HSE06 on r2SCAN+rVV10 geometries gives polar orthorhombic (Pca21) HfO2 with Y on 6.25% of the cation sites and compensating vacancies on 1.56% of the O sites (clamped to the polar phase's (001) plane at +2% biaxial strain, in its own lowest orientation, one quasi-random Hf30Y2O63 cell) (remark: not checked against measurements) a relative energy (polar Pca2_1 film = 0) of -12.2 meV per formula unit. rev-vdW-DF2 gives acac adsorbed on Al-terminated RuAl(100) precovered with 7.4 Al per nm² (1.61 nm² cell, acac: acetylacetonate) (remark: this method missed its lab check on clean surfaces; the clean surface's cell may differ in width) a coverage-induced change in adsorption energy from the clean surface (positive if weaker) of -0.39 eV. HSE06 on r2SCAN+rVV10 geometries gives (La,Nb)-codoped HfO2 in the non-polar Pbcn phase, with La on 6.25% and Nb on 6.25% of cation sites (clamped to the polar phase's (001) plane at 0% biaxial strain, in its own lowest orientation, one quasi-random Hf28La2Nb2O64 cell) (remark: not checked against measurements) a HOMO energy relative to the polar Pca2_1 film, anion-aligned of -0.30 eV and a conduction band minimum relative to that of the polar Pca21 film (aligned at the anions) of 0.13 eV. transition-state theory on HSE06-D3(BJ)//r2SCAN+rVV10 with a CCSD(T) cluster correction gives the etch step (*O)2Si(CH3)2 + HF(g) + H2O(g) → (*O)2SiF(CH3) + CH4(g) + H2O(g) (HF replacing CH3, with H2O as the proton's relay) on non-crystalline SiO2 carrying 4.1 Si-CH3 moieties per nm² (at the Si that starts bonded to O at 1.64, O at 1.65, C at 1.84 and C at 1.85 Å, whose 1.85 Å bond breaks, 1.45 nm² cell) (remark: r2SCAN+rVV10 missed its lab check on barriers; may include the release of crowding strain; one patch of a glass that a learned potential made; one site of one small amorphous model) a log10 k (k in s⁻¹, reaction from the adsorbed state, 25 °C) of -30.2, a log10 k (k in s⁻¹, reaction from the adsorbed state, 250 °C) of -12.9 and a log10 k (k in s⁻¹, reaction from the adsorbed state, 600 °C) of -3.7. PBEsol on rescaled r2SCAN geometries gives a freestanding 5.01 nm thick membrane with (100) surface orientation, made of iridium (Fm-3m) (26 atomic layers) (remark: not checked against measurements) an energy ΔE above the bulk crystalline phase (T = 0 K) of 0.116 eV per atom and an excess energy per unit nominal surface area at 0 K of 3.29 J m-2. B2GP-PLYP-D3(BJ)//ωB97X-D3(BJ) gives the gas-phase dissociative ionization e⁻ + TeMe(OSiMe3) → Te(OSiMe3)⁺ + CH3 + 2 e⁻ (remark: not checked against measurements) a thermodynamic energy threshold E_thr at 0 K of 9.99 eV. PBEsol gives monoclinic (P21/c) ZrO2 with Se on 3.12% of the anion sites (stress-free, Zr32O62Se2 cell) (remark: not checked against measurements) an average high-frequency dielectric constant ε_∞ of 5.70. r2SCAN predicts that an In atom (with a share of the trapped electrons; neighbours O at 2.19, 2.22, 2.40 and 2.44 Å; nearest metal Zn at 2.94 Å; 1.94 Å from the defect) at an O vacancy with one H 2.2 Å away (charge -1; as H on metal; the missing O was bonded to 1 In and 3 Zn; the metals nearest to the vacant site are Zn at 1.5 Å, In at 1.9 Å, Zn at 2.4 Å, Zn at 2.5 Å and Zn at 3.7 Å) in In-Ga-Zn oxide (amorphous, 2:1:2 metal atomic ratio) (remark: such values missed their lab check, which had only other elements; a learned potential made the glass; metals trap two of the electrons, and in HSE06 such forms are almost never as stable as charge +1) has a quadrupole coupling constant C_Q of ¹¹⁵In of -250 MHz and a quadrupolar asymmetry of 0.62. r2SCAN gives an O atom (bonded to 2 In and 1 Zn; 3.33 Å from the defect) at interstitial H (charge -1; as a hydroxyl; nearest metals In at 2.5 Å, In at 2.5 Å, Zn at 2.9 Å, In at 2.9 Å and Zn at 3.0 Å) in In-Ga-Zn oxide (amorphous, 2:1:3 metal atomic ratio) (remark: such values missed their lab check; a learned potential made the glass; metals trap two of the electrons, and in HSE06 such forms are almost never as stable as charge +1; includes a lasting rearrangement of the glass) a ¹⁷O NMR quadrupolar coupling parameter C_Q of 4.32 MHz and a quadrupolar asymmetry of 0.63. r2SCAN+rVV10//rev-vdW-DF2 predicts that Co/Si-terminated CoSi2(110) with adsorbed CHCNH2 (remark: the same calculation in rev-vdW-DF2 missed its lab check) has an adsorption energy E_ads (negative = bound) of -3.28 eV and a formation energy E_f with respect to gaseous CH4, NH3 and H2 of 2.30 eV. LAK on r2SCAN+rVV10 geometries predicts that Cl-substituted γ-InSe (R3m, 3.12% Cl on the Se site, 5.3×10²⁰ cm⁻³) (bulk layered crystal, periodic array of neutral dopants, site beside 3 In (in its layer's upper half, along z), at the undoped r2SCAN+rVV10 lattice, no spin-orbit coupling) (remark: the same calculation in HSE06 missed its lab check) has a calculated energy gap change of the dopant-free host with an equal number of excess electrons in a homogeneous neutralizing background of 0.000 eV. HSE06 on r2SCAN+rVV10 geometries predicts that Mg+Ta co-substituted rocksalt GaN (cation-site fractions: 4.17% Mg, 2.08% Ta) (stress-free, one quasi-random Ga45Mg2TaN48 cell) (remark: not checked against measurements) has a VBO vs. wurtzite phase, anion-site alignment of 0.11 eV and a CBO with respect to the wurtzite phase (anion-aligned, positive if higher than in wurtzite) of -1.15 eV.